DFT results

InGaZnO<sub>4</sub> in the amorphous state, O atom (bonded to 2 Ga and 2 Zn; 3.54 Å from the defect) at an O vacancy (charge +2; the missing O was bonded to 2 In, 1 Ga and 1 Zn; nearest metals In at 2.3 Å, Zn at 2.4 Å, In at 2.5 Å, Ga at 2.8 Å and Zn at 3.3 Å) | LAK on r2SCAN geometries (remark: such values missed their lab check; a learned potential made the glass) | oxygen-17 quadrupolar coupling C_Q 3.86 MHz